DFT results

Calculations on SrIrBN(100) (space group #129) (5.6 Å thick film) with optB88-vdW (remark: doubtful: it includes the strain energy of another functional's geometry) yield a surface energy σ of 1.83 J m⁻². With r2SCAN meta-GGA, we obtain for SrPdZnGa<sub>2</sub>(100) (space group #119) (6.6 Å thick film) a WF of 3.52 eV. With MS1, we obtain for iron substituting for silicon (site 5 of 5) in CaSi<sub>2</sub>O<sub>5</sub> (space group #2) (1 out of 8) a total spin magnetic moment of the cell of 4 Bohr magnetons and a maximum spin magnetic moment on a single atom of 3.233 Bohr magnetons. Calculations on MgZnGaPN<sub>4</sub> (space group #7) with MGGAC yield an orientationally averaged effective hole mass (harmonic average) of 1.344 m_0. With r2SCAN meta-GGA, we obtain for ZrCuSn (space group #157) a length of lattice vector a of 6.553 Å and a unit-cell parameter c of 4.572 Å. With DFT (PBEsol), we obtain for CeSiO<sub>4</sub>(110) (space group #141) (4.9 Å thick film) an ionization potential (IP) of 7.32 eV. Calculations on Al<sub>4</sub>P<sub>2</sub>BiAs (space group #82) with DFT (PBEsol) (remark: doubtful) yield a relative permittivity ε<sub>r</sub> (electronic contribution, averaged over directions) of 10.72 and a n<sub>avg</sub> (long-wavelength limit, mean over directions) of 3.274. Calculations on the (11-20) surface of Ti2InS (space group R3m) (8.4 Å film) with HSE06 hybrid DFT yield a WF of 3.48 eV. With r2SCAN meta-GGA, we obtain for a neutral In-on-Al antisite (site 1 of 2) in In4GaAl3Sb8 (space group Fmm2) (32-atom cell) a mean outward displacement of first-shell atoms from the defect site of 0.115 Å and a largest displacement magnitude among host-lattice atoms of 0.118 Å. Calculations on antimony substituting for bismuth (7-fold site) in Bi<sub>2</sub>OSF<sub>2</sub> (space group #26) (1 out of 8) with RS-DDH yield a calculated largest eigenvalue gap in the neighborhood of the Fermi level of 3.655 eV and a calculated highest occupied to lowest unoccupied eigenvalue gap of 3.655 eV. With r2SCAN meta-GGA, we obtain for a neutral vacancy on the silicon sublattice (site 3 of 3) in ordered Si<sub>0.5</sub>Ge<sub>0.125</sub>Sn<sub>0.375</sub> (space group #25) (32-atom cell, chemical potentials of the pure elements) a defect formation enthalpy ΔH<sub>f</sub> of 2.01 eV. Calculations on neutral tellurium on the strontium site (next to 2 Ge, 3 I and 1 Te) in Sr<sub>4</sub>GeTeI<sub>2</sub> (space group #10) (simulation box of 32 atoms) with TPSSh yield a calculated largest eigenvalue gap in the neighborhood of the Fermi level of 0.928 eV and a calculated highest occupied to lowest unoccupied eigenvalue gap of 0.928 eV.